Relaxed structures from a DFT study of Ti on Ge's site at the 30° Shockley partial in Ge (Fd-3m)

They can include metastable forms and reference structures, such as a clean host or a free molecule. Learned potentials proposed many of the starting structures, and made any amorphous part.

The defect in the dipole's cell (Ge575Ti, charge -1, net moment 0.5 μB), relaxed in r2SCAN:
576
Lattice="21.4749 -19.7064 0.976 20.3655 19.7064 -0.8394 0 0 16.0607" pbc="T T T"
Ge 12.514 9.424 -0.337
Ge 28.777 10.241 -0.282
Ge 17.226 6.145 -0.16
Ge 26.5 6.958 -0.18
Ge 26.475 9.408 -0.195
Ge 14.847 10.255 -0.225
Ge 14.866 12.733 -0.22
Ge 17.283 3.686 -0.086
Ge 24.252 3.682 -0.065
Ge 24.193 6.137 -0.128
Ge 19.548 6.959 -0.129
Ge 19.526 9.418 -0.15
Ge 21.846 10.233 -0.143
Ge 21.853 12.692 -0.119
Ge 17.21 13.53 -0.138
Ge 24.168 13.511 -0.145
Ge 17.263 15.992 -0.072
Ge 24.204 15.968 -0.081
Ge 21.949 2.859 -0.042
Ge 19.606 16.811 -0.036
Ge 19.757 -0.416 0.092
Ge 15.203 0.404 0.081
Ge 22.059 0.403 0.072
Ge 19.893 -2.871 0.197
Ge 12.937 -0.432 0.162
Ge 12.972 -2.902 0.291
Ge 26.883 -2.877 0.285
Ge 29.329 -6.957 0.433
Ge 10.748 -6.304 0.46
Ge 31.664 -6.104 0.54
Ge 10.741 -3.897 0.46
Ge 31.672 -3.615 0.488
Ge 8.413 -7.032 0.581
Ge 6.141 -2.898 0.7
Ge 34.033 -2.813 0.859
Ge 6.203 -0.414 0.87
Ge 3.948 0.425 0.962
Ge 41.246 -0.42 1.072
Ge 38.943 0.418 1.104
Ge 4.23 2.883 1.189
Ge 34.23 -0.349 1.26
Ge 6.599 3.683 1.273
Ge 6.647 6.15 1.365
Ge 34.56 3.772 1.482
Ge 34.583 6.209 1.538
Ge 8.996 6.936 1.581
Ge 11.347 10.264 1.646
Ge 32.254 3.013 1.747
Ge 29.946 7.038 1.705
Ge 29.94 9.468 1.712
Ge 9.599 -0.654 1.796
Ge 11.438 2.807 1.757
Ge 13.757 3.669 1.841
Ge 13.713 6.135 1.751
Ge 27.666 6.157 1.822
Ge 16.04 6.964 1.828
Ge 16.027 9.43 1.797
Ge 25.316 10.226 1.823
Ge 25.314 12.676 1.844
Ge 18.463 2.864 1.947
Ge 25.419 2.867 1.948
Ge 27.711 3.702 1.88
Ge 20.715 6.137 1.889
Ge 23.029 6.954 1.88
Ge 23.004 9.409 1.862
Ge 18.357 10.241 1.852
Ge 18.371 12.704 1.872
Ge 20.699 13.519 1.895
Ge 23.072 16.804 1.949
Ge 20.775 3.681 1.954
Ge 20.748 15.978 1.962
Ge 16.293 -0.419 2.141
Ge 23.242 -0.42 2.084
Ge 30.071 -0.4 2.063
Ge 11.75 0.382 2.143
Ge 18.594 0.409 2.1
Ge 25.533 0.411 2.059
Ge 18.755 -16.823 2.175
Ge 21.079 -15.992 2.158
Ge 21.134 -13.533 2.239
Ge 21.068 -3.692 2.216
Ge 16.424 -2.875 2.23
Ge 23.379 -2.875 2.224
Ge 16.525 -12.687 2.3
Ge 23.461 -12.714 2.258
Ge 23.479 -10.252 2.293
Ge 16.526 -10.238 2.331
Ge 18.837 -9.42 2.29
Ge 25.808 -9.438 2.344
Ge 18.813 -6.966 2.281
Ge 25.798 -6.975 2.327
Ge 14.175 -6.163 2.35
Ge 21.126 -6.149 2.271
Ge 14.131 -3.71 2.297
Ge 28.085 -3.687 2.333
Ge 32.225 0.645 2.348
Ge 28.126 -6.152 2.41
Ge 9.582 -3.011 2.434
Ge 30.404 -2.827 2.416
Ge 30.493 -10.285 2.512
Ge 11.896 -9.454 2.46
Ge 11.883 -7.017 2.483
Ge 32.845 -6.958 2.577
Ge 7.256 -6.222 2.61
Ge 7.277 -3.783 2.652
Ge 35.19 -6.158 2.768
Ge 35.237 -3.691 2.84
Ge 7.571 0.371 2.799
Ge 37.604 -2.893 2.931
Ge 2.822 -0.428 2.954
Ge 0.536 0.415 2.997
Ge 37.88 -0.432 3.131
Ge 35.623 0.41 3.187
Ge 7.798 2.821 3.262
Ge 35.699 2.888 3.428
Ge 10.176 6.075 3.624
Ge 33.43 7.017 3.565
Ge 10.17 3.579 3.69
Ge 31.1 3.891 3.719
Ge 31.094 6.297 3.708
Ge 12.511 6.935 3.732
Ge 12.517 9.418 3.682
Ge 28.784 10.251 3.747
Ge 26.503 6.971 3.835
Ge 26.477 9.422 3.823
Ge 14.854 10.238 3.797
Ge 14.878 12.707 3.811
Ge 14.954 2.855 3.894
Ge 28.873 2.89 3.882
Ge 17.276 3.683 3.934
Ge 24.253 3.685 3.95
Ge 17.218 6.145 3.858
Ge 24.199 6.141 3.889
Ge 19.543 6.958 3.888
Ge 19.524 9.419 3.865
Ge 21.846 10.235 3.873
Ge 21.857 12.695 3.894
Ge 17.216 13.518 3.887
Ge 24.177 13.512 3.869
Ge 24.221 15.972 3.93
Ge 28.904 0.42 4.043
Ge 21.951 2.862 3.974
Ge 17.273 15.978 3.961
Ge 19.609 16.806 3.989
Ge 19.793 -0.414 4.103
Ge 26.641 -0.418 4.107
Ge 15.081 0.402 4.131
Ge 22.088 0.408 4.087
Ge 22.217 -16.822 4.154
Ge 17.635 -15.98 4.21
Ge 24.556 -15.993 4.182
Ge 17.596 -3.696 4.238
Ge 19.898 -2.87 4.213
Ge 12.771 -0.456 4.241
Ge 17.672 -13.523 4.285
Ge 24.618 -13.531 4.268
Ge 19.986 -12.703 4.258
Ge 26.958 -12.72 4.338
Ge 19.994 -10.245 4.293
Ge 15.369 -9.42 4.349
Ge 22.313 -9.429 4.298
Ge 15.347 -6.971 4.344
Ge 22.293 -6.971 4.287
Ge 24.615 -6.158 4.318
Ge 17.652 -6.149 4.29
Ge 24.561 -3.699 4.254
Ge 12.974 -2.902 4.315
Ge 26.874 -2.867 4.298
Ge 13.069 -10.26 4.433
Ge 26.986 -10.25 4.364
Ge 29.336 -6.954 4.442
Ge 29.325 -9.437 4.491
Ge 10.7 -6.169 4.488
Ge 31.674 -6.098 4.543
Ge 10.684 -3.707 4.494
Ge 31.691 -3.604 4.48
Ge 8.405 -7.013 4.608
Ge 6.182 -2.933 4.707
Ge 6.39 -0.464 4.819
Ge 34.084 -2.86 4.852
Ge 4.083 0.403 4.929
Ge 32.318 0.637 4.919
Ge 41.246 -0.428 5.136
Ge 34.466 -0.423 5.174
Ge 38.972 0.416 5.187
Ge 4.25 2.872 5.194
Ge 6.611 3.673 5.268
Ge 6.656 6.144 5.369
Ge 34.594 3.78 5.463
Ge 34.596 6.216 5.541
Ge 32.304 2.986 5.61
Ge 9.002 6.934 5.591
Ge 29.953 7.027 5.749
Ge 29.944 9.46 5.745
Ge 11.346 10.268 5.66
Ge 11.405 2.79 5.787
Ge 13.702 6.122 5.773
Ge 27.663 6.161 5.837
Ge 16.025 9.422 5.822
Ge 25.313 10.223 5.843
Ge 13.739 3.651 5.863
Ge 27.703 3.709 5.878
Ge 20.717 6.139 5.905
Ge 16.033 6.954 5.85
Ge 23.03 6.955 5.896
Ge 23.002 9.409 5.879
Ge 18.357 10.234 5.871
Ge 18.377 12.696 5.894
Ge 25.307 12.672 5.869
Ge 20.704 13.516 5.912
Ge 30.285 -0.368 5.951
Ge 18.469 2.866 5.963
Ge 25.416 2.865 5.966
Ge 20.78 3.682 5.971
Ge 20.757 15.976 5.981
Ge 23.083 16.806 5.961
Ge 16.33 -0.42 6.112
Ge 23.229 -0.421 6.127
Ge 18.621 0.411 6.091
Ge 25.518 0.41 6.109
Ge 18.761 -16.818 6.196
Ge 21.082 -15.985 6.179
Ge 21.068 -3.692 6.233
Ge 16.429 -2.876 6.238
Ge 23.378 -2.875 6.241
Ge 21.136 -13.526 6.257
Ge 16.535 -12.682 6.309
Ge 23.461 -12.705 6.276
Ge 16.529 -10.233 6.344
Ge 23.483 -10.243 6.308
Ge 18.84 -9.418 6.307
Ge 18.813 -6.964 6.3
Ge 25.809 -6.963 6.339
Ge 21.125 -6.148 6.289
Ge 14.137 -3.713 6.318
Ge 28.11 -3.665 6.335
Ge 11.577 0.357 6.266
Ge 11.898 -9.46 6.445
Ge 25.813 -9.429 6.36
Ge 11.888 -7.024 6.445
Ge 14.181 -6.166 6.358
Ge 28.142 -6.137 6.419
Ge 30.443 -2.805 6.411
Ge 30.495 -10.286 6.525
Ge 32.84 -6.952 6.593
Ge 7.248 -6.228 6.644
Ge 9.547 -2.999 6.585
Ge 7.253 -3.79 6.708
Ge 35.191 -6.172 6.788
Ge 35.244 -3.71 6.863
Ge 2.889 -0.426 6.928
Ge 7.384 0.409 6.922
Ge 37.599 -2.892 6.954
Ge 0.601 0.414 6.995
Ge 37.808 -0.422 7.176
Ge 35.536 0.451 7.218
Ge 9.526 -0.647 7.258
Ge 7.761 2.843 7.295
Ge 35.678 2.913 7.445
Ge 10.166 6.081 7.644
Ge 33.44 7.017 7.575
Ge 10.151 3.587 7.713
Ge 31.159 3.717 7.687
Ge 31.147 6.173 7.701
Ge 12.504 6.938 7.748
Ge 12.513 9.423 7.697
Ge 26.476 9.408 7.842
Ge 14.85 10.244 7.819
Ge 28.78 10.235 7.77
Ge 14.873 12.717 7.84
Ge 14.968 2.853 7.906
Ge 28.879 2.9 7.874
Ge 17.282 3.688 7.948
Ge 17.224 6.147 7.875
Ge 24.195 6.137 7.908
Ge 19.546 6.96 7.905
Ge 26.501 6.958 7.854
Ge 19.524 9.419 7.885
Ge 21.845 10.235 7.89
Ge 21.85 12.693 7.916
Ge 17.216 13.52 7.902
Ge 24.166 13.512 7.89
Ge 29.086 0.458 7.968
Ge 21.954 2.859 7.995
Ge 24.258 3.682 7.971
Ge 17.273 15.981 7.981
Ge 24.202 15.969 7.954
Ge 19.614 16.809 8.005
Ge 19.762 -0.416 8.134
Ge 26.784 -0.415 8.081
Ge 15.2 0.404 8.114
Ge 22.067 0.404 8.12
Ge 22.23 -16.82 8.166
Ge 17.629 -15.982 8.228
Ge 24.569 -15.994 8.188
Ge 19.894 -2.871 8.23
Ge 12.934 -0.432 8.194
Ge 17.669 -13.524 8.301
Ge 24.625 -13.532 8.276
Ge 19.985 -12.703 8.275
Ge 26.965 -12.726 8.348
Ge 19.997 -10.245 8.309
Ge 22.317 -9.426 8.314
Ge 22.302 -6.966 8.301
Ge 24.625 -6.151 8.33
Ge 17.643 -6.148 8.308
Ge 17.59 -3.692 8.256
Ge 24.575 -3.69 8.264
Ge 12.97 -2.902 8.323
Ge 26.9 -2.869 8.307
Ge 26.989 -10.254 8.377
Ge 13.055 -10.244 8.446
Ge 15.365 -9.426 8.364
Ge 15.337 -6.976 8.362
Ge 29.326 -9.437 8.503
Ge 29.336 -6.952 8.456
Ge 10.747 -6.303 8.493
Ge 10.739 -3.896 8.492
Ge 31.681 -3.591 8.498
Ge 8.414 -7.035 8.625
Ge 31.67 -6.089 8.562
Ge 6.139 -2.897 8.734
Ge 34.074 -2.875 8.864
Ge 6.197 -0.412 8.905
Ge 3.939 0.425 9
Ge 41.279 -0.425 9.133
Ge 34.455 -0.446 9.204
Ge 38.99 0.415 9.192
Ge 4.228 2.883 9.222
Ge 6.597 3.683 9.304
Ge 6.646 6.15 9.396
Ge 34.589 3.76 9.507
Ge 34.596 6.199 9.554
Ge 8.995 6.937 9.611
Ge 32.3 2.942 9.698
Ge 29.982 6.966 9.735
Ge 29.958 9.42 9.749
Ge 11.344 10.272 9.675
Ge 9.596 -0.652 9.826
Ge 11.436 2.808 9.787
Ge 13.711 6.135 9.783
Ge 16.026 9.428 9.84
Ge 13.755 3.669 9.872
Ge 27.734 3.695 9.897
Ge 20.715 6.137 9.922
Ge 27.679 6.149 9.853
Ge 16.039 6.963 9.865
Ge 23.028 6.954 9.913
Ge 23.003 9.409 9.894
Ge 18.356 10.241 9.889
Ge 25.315 10.224 9.857
Ge 18.37 12.703 9.915
Ge 25.314 12.675 9.877
Ge 20.697 13.519 9.932
Ge 30.169 -0.398 10.045
Ge 18.463 2.863 9.979
Ge 25.44 2.86 9.982
Ge 20.776 3.68 9.987
Ge 20.747 15.978 10.004
Ge 23.071 16.805 9.986
Ge 23.289 -0.419 10.121
Ge 18.591 0.408 10.133
Ge 25.605 0.407 10.086
Ge 32.439 0.532 10.065
Ge 18.76 -16.818 10.213
Ge 21.083 -15.99 10.191
Ge 21.076 -3.689 10.246
Ge 16.29 -0.421 10.173
Ge 11.747 0.382 10.173
Ge 21.138 -13.53 10.271
Ge 16.534 -12.688 10.328
Ge 23.464 -12.711 10.289
Ge 23.482 -10.249 10.323
Ge 18.84 -9.419 10.32
Ge 18.817 -6.965 10.311
Ge 21.131 -6.146 10.301
Ge 14.13 -3.713 10.327
Ge 16.423 -2.877 10.261
Ge 23.393 -2.874 10.254
Ge 16.528 -10.239 10.359
Ge 25.811 -9.435 10.373
Ge 25.804 -6.97 10.354
Ge 14.174 -6.167 10.38
Ge 28.134 -6.152 10.436
Ge 28.104 -3.685 10.35
Ge 30.492 -10.283 10.542
Ge 11.899 -9.462 10.487
Ge 11.882 -7.023 10.512
Ge 9.58 -3.01 10.466
Ge 30.428 -2.833 10.454
Ge 32.837 -6.947 10.611
Ge 7.255 -6.22 10.645
Ge 7.276 -3.781 10.686
Ge 35.18 -6.144 10.815
Ge 7.57 0.374 10.829
Ge 35.211 -3.671 10.91
Ge 37.589 -2.888 10.968
Ge 2.822 -0.428 11.002
Ge 0.536 0.413 11.059
Ge 37.848 -0.427 11.193
Ge 35.567 0.383 11.296
Ge 7.798 2.823 11.293
Ge 35.695 2.871 11.467
Ge 33.452 7 11.591
Ge 10.17 3.581 11.721
Ge 10.175 6.077 11.655
Ge 12.513 9.424 11.712
Ge 31.186 3.765 11.773
Ge 31.138 6.214 11.754
Ge 12.509 6.939 11.762
Ge 14.847 10.25 11.834
Ge 28.791 10.232 11.769
Ge 14.952 2.854 11.924
Ge 28.892 2.886 11.92
Ge 17.218 6.141 11.89
Ge 24.204 6.137 11.917
Ge 19.541 6.957 11.919
Ge 26.511 6.961 11.865
Ge 19.524 9.417 11.898
Ge 26.481 9.413 11.852
Ge 21.845 10.235 11.904
Ge 14.864 12.724 11.855
Ge 21.858 12.694 11.927
Ge 17.205 13.528 11.923
Ge 24.177 13.513 11.9
Ge 21.959 2.86 12.003
Ge 17.275 3.68 11.964
Ge 24.263 3.681 11.98
Ge 17.253 15.99 12.001
Ge 24.223 15.972 11.962
Ge 19.594 16.808 12.025
Ge 19.801 -0.416 12.128
Ge 22.102 0.405 12.109
Ge 29.004 0.405 12.104
Ge 22.214 -16.822 12.191
Ge 17.625 -15.979 12.246
Ge 24.553 -15.993 12.216
Ge 19.9 -2.872 12.241
Ge 26.709 -0.441 12.155
Ge 15.076 0.401 12.16
Ge 17.672 -13.523 12.318
Ge 24.616 -13.532 12.3
Ge 19.986 -12.702 12.29
Ge 19.996 -10.243 12.324
Ge 22.316 -9.426 12.328
Ge 22.299 -6.966 12.317
Ge 17.651 -6.152 12.32
Ge 24.624 -6.155 12.348
Ge 17.596 -3.698 12.267
Ge 24.574 -3.694 12.285
Ge 12.973 -2.904 12.345
Ge 26.906 -2.892 12.335
Ge 12.768 -0.458 12.27
Ge 26.955 -12.722 12.369
Ge 26.983 -10.252 12.395
Ge 15.368 -9.43 12.379
Ge 15.345 -6.978 12.374
Ti 31.596 1.01 12.403
Ge 13.065 -10.272 12.46
Ge 29.32 -9.44 12.521
Ge 29.328 -6.959 12.474
Ge 10.701 -6.174 12.516
Ge 10.684 -3.711 12.523
Ge 31.68 -3.609 12.535
Ge 8.409 -7.026 12.633
Ge 31.656 -6.096 12.577
Ge 6.183 -2.928 12.738
Ge 34.006 -2.715 12.86
Ge 6.396 -0.462 12.851
Ge 4.092 0.404 12.965
Ge 33.915 -0.183 13.061
Ge 41.207 -0.427 13.189
Ge 4.251 2.873 13.226
Ge 38.917 0.415 13.253
Ge 6.612 3.675 13.3
Ge 6.656 6.145 13.4
Ge 34.591 3.797 13.507
Ge 34.598 6.226 13.582
Ge 9.001 6.936 13.621
Ge 11.344 10.274 13.691
Ge 11.406 2.791 13.817
Ge 13.701 6.124 13.802
Ge 29.964 6.991 13.778
Ge 16.024 9.422 13.849
Ge 29.951 9.435 13.761
Ge 32.364 2.881 13.851
Ge 13.738 3.652 13.892
Ge 27.723 3.692 13.934
Ge 20.718 6.137 13.932
Ge 27.668 6.146 13.868
Ge 16.032 6.954 13.879
Ge 23.031 6.953 13.922
Ge 23.003 9.407 13.906
Ge 18.356 10.236 13.9
Ge 25.314 10.221 13.87
Ge 18.374 12.699 13.921
Ge 25.309 12.67 13.896
Ge 20.702 13.517 13.941
Ge 18.468 2.863 13.989
Ge 25.427 2.865 13.996
Ge 20.779 3.681 13.997
Ge 20.755 15.977 14.008
Ge 23.082 16.806 13.99
Ge 16.328 -0.422 14.137
Ge 23.243 -0.423 14.143
Ge 18.619 0.408 14.112
Ge 25.54 0.411 14.138
Ge 18.745 -16.82 14.234
Ge 21.07 -15.987 14.213
Ge 30.473 -0.336 14.23
Ge 21.13 -13.529 14.291
Ge 16.538 -12.678 14.343
Ge 23.456 -12.706 14.308
Ge 23.48 -10.245 14.34
Ge 18.841 -9.417 14.337
Ge 18.814 -6.963 14.33
Ge 21.127 -6.147 14.319
Ge 14.136 -3.717 14.347
Ge 21.07 -3.691 14.262
Ge 16.428 -2.878 14.267
Ge 23.383 -2.877 14.271
Ge 11.579 0.357 14.296
Ge 16.53 -10.231 14.377
Ge 25.811 -9.431 14.391
Ge 25.807 -6.965 14.373
Ge 14.18 -6.17 14.387
Ge 28.116 -3.672 14.387
Ge 11.9 -9.468 14.474
Ge 11.887 -7.03 14.473
Ge 28.139 -6.142 14.455
Ge 30.443 -2.805 14.482
Ge 30.493 -10.284 14.556
Ge 32.83 -6.946 14.621
Ge 9.549 -3 14.614
Ge 7.249 -6.227 14.664
Ge 7.255 -3.79 14.733
Ge 35.161 -6.107 14.809
Ge 35.181 -3.618 14.872
Ge 37.554 -2.864 14.98
Ge 2.889 -0.427 14.956
Ge 0.601 0.414 15.02
Ge 7.392 0.411 14.952
Ge 37.613 -0.387 15.192
Ge 35.252 0.455 15.183
Ge 9.531 -0.647 15.289
Ge 7.764 2.844 15.326
Ge 35.644 2.893 15.494
Ge 33.433 7.022 15.615
Ge 10.153 3.588 15.743
Ge 10.167 6.082 15.674
Ge 31.142 3.767 15.784
Ge 31.129 6.207 15.77
Ge 12.505 6.94 15.778
Ge 14.968 2.853 15.934
Ge 28.88 2.877 15.941
Ge 29.016 0.418 16.049
Ge 26.726 -0.425 16.141
Ge 22.229 -16.821 16.195
Ge 24.567 -15.994 16.218
Ge 17.602 -15.992 16.264
Ge 17.656 -13.532 16.336
Ge 24.623 -13.533 16.307
Ge 19.975 -12.709 16.308
Ge 19.991 -10.249 16.34
Ge 22.311 -9.431 16.345
Ge 22.296 -6.971 16.333
Ge 17.643 -6.148 16.337
Ge 17.589 -3.692 16.284
Ge 24.564 -3.698 16.3
Ge 26.963 -12.728 16.379
Ge 26.986 -10.257 16.409
Ge 15.364 -9.425 16.397
Ge 15.337 -6.975 16.393
Ge 24.618 -6.157 16.363
Ge 13.053 -10.24 16.481
Ge 29.322 -9.44 16.536
